Computed values

Within DFT-HSE06, MnCd6O8 (space group Fm-3m) is found to have a HSE06 maximum zone-center phonon frequency without the non-analytical term correction of 558 cm^-1, an IR intensity of the strongest mode (HSE06) of 3387 km/mol per formula unit, a ΣI_IR/V (all modes, HSE06) of 46.92 km/mol per Å³ and a HSE06 intensity of the strongest IR band as a share of the total IR intensity of 36 %.
WCs2Se4 (space group Pnma) was studied in a photodiode's simulation (drift-diffusion, with HSE06's gap and carriers and r2SCAN+rVV10's spectrum) (remark: for evenly absorbed light, since the calculation absorbs none), where its photodiode cut-off frequency equals 1.36 GHz and its saturation photocurrent per unit area equals 432.1 A/cm².
Within perturbation theory (r2SCAN+U), ScCuBa2O4 (space group P4/mmm) is found to have a high-frequency dielectric constant used as input to AMSET of 4.4.
Zr4ScN5 (space group I4/m) was studied in DFT-PBEsol, where its line resistivity at 8 nm linewidth and 300 K (square cross-section) equals 16.9 μΩ-cm.
Al4SiC4 (space group P63mc) was studied in DFT-r2SCAN, where its enthalpy of formation equals -0.19 eV/atom.
CaZnOS (calcium zinc oxysulfide) (space group P63mc) was studied in DFT-r2SCAN, where its mean atomic volume equals 17.3 Å³ per atom.
Within Meep, on r2SCAN+rVV10, AgRh2Ba6 (space group P-31m) is found to have an image contrast of the mask's dense lines of 95.9 % and a two-pitch best-focus delta of the mask of 13.8 nm.
CuAuTeSe3 (space group P21/m) was studied in DFT-r2SCAN (remark: without scattering by electrons), where its κ_lat along the a axis at room temperature from the phonon Boltzmann equation in r2SCAN equals 1.53 W/(m K), its κ_lat,b (300 K, BTE, r2SCAN) equals 3.55 W/(m K), its lattice thermal conductivity κ_L in the c direction at room temperature from the phonon BTE with the r2SCAN functional equals 3.96 W/(m K), its average lattice thermal conductivity κ_L at room temperature without isotope scattering (Boltzmann transport equation, r2SCAN) equals 3.10 W/(m K) and its r2SCAN-BTE phonon thermal conductivity at room temperature, maximised over all directions equals 4.23 W/(m K).
Within DFT-HSE06, ordered Cd0.2Zn0.8Se0.8S0.2 (space group Imm2) is found to have a κ_L along the highest-κ_L direction (BTE, HSE06, 300 K) of 11.63 W/(m K).
Within DFT-r2SCAN, Y4Sr3O9 (space group R32) is found to have a magnetic moment per atom of 0.00 μB per atom.
Within r2SCAN for the defects, against the other code's G0W0 band edges, cubic pyrochlore yttrium pyrogermanate is found to have a p-type limit of E_F − E_V(G0W0) of 1.83 eV and a depth of the n-type pinning level below the G₀W₀ quasiparticle CBM of 0.86 eV.
Ta3NdO9 (space group P21/m) was studied in DFT-r2SCAN, where its B_0 equals 146 GPa.
Within r2SCAN+DMFT at 600 K with a fixed double counting, paramagnetic, with an assumed rate for phonons, RuMn3 (space group Fm-3m) is found to have a Seebeck coefficient S of the paramagnetic phase at T = 600 K from DMFT of -5 uV/K.
Within DFT-r2SCAN, Al8Ag (space group I4/mmm) is found to have a modulus of rigidity of 43 GPa and a Young modulus of 111 GPa.
MgHfO3 (magnesium hafnate) (space group R-3) was studied in DFT-HSE06, where its computed direct band gap equals 6.78 eV and its computed band gap including spin-orbit coupling equals 6.74 eV.
Within DFT-HSE06, CsAlF4 (cesium tetrafluoroaluminate) (space group P-62m) is found to have a computed bandgap energy of 9.33 eV.
Experimentally, Bi2Se3 (R-3m) has a density of 7.51 g/cm³ (298 K). rhombohedral bismuth selenide (space group R-3m) was studied in rev-vdW-DF2, where its density ρ equals 7.47 g/cm3 and its E_hull (compound itself excluded from the hull) equals -68 meV per atom.
BiCuBa (space group P63/mmc) was studied in DFT-r2SCAN, where its enthalpy of formation equals -0.68 eV/atom.
Within DFT-r2SCAN, the (110) surface of monoclinic Cu2SiS3 (space group Cc) is found to have a surface energy of 0.42 J/m^2.
Within DFT-r2SCAN, SnGa4O8 (space group C2/m) is found to have a density ρ of 5.81 g/cm3, an E_hull (compound itself excluded from the hull) of 10 meV per atom and a crystal binding energy relative to isolated atoms of 4.90 eV/atom.
Within DFT-PBEsol, InAlSb2 (space group P-4m2) (temperature: 300) is found to have a phonon contribution to the thermal conductivity along c at room temperature (Peierls–Boltzmann equation, GGA-PBEsol) of 11.57 W/(m K).
ordered Hf0.5Zr0.5W2 (space group F-43m) was studied in the Boltzmann equation for a metal (on r2SCAN's electron-phonon coupling, with PBEsol's spin-orbit correction), where its electronic mean free path ℓ at room temperature from r²SCAN, with any spin–orbit coupling correction included equals 16.4 nm, its phonon-limited electrical resistivity at room temperature equals 11.24 μΩ-cm, its r2SCAN resistivity of a square wire of width 8 nm at room temperature, including any spin-orbit correction equals 30.7 μΩ-cm, its electron transport relaxation time τ_tr at room temperature (Drude model, r2SCAN, incl. any SOC correction) equals 21.3 fs, its ρ_max/ρ_min over directions (r2SCAN, SOC-corrected where applicable) equals 1.00 and its electrical resistivity due to phonon scattering at room temperature in the direction of highest conductivity (r²SCAN plus any spin-orbit coupling correction) equals 11.24 μΩ-cm.
Within DFT-r2SCAN, ZnCu2SiTe2Se2 (space group C2) is found to have a density ρ of 5.52 g/cm3 and an E_hull (compound itself excluded from the hull) of 43 meV per atom.
Within DFT-r2SCAN, Co6Zr2B (space group Fm-3m) is found to have a modulus of rigidity of 91 GPa and a Young modulus of 238 GPa.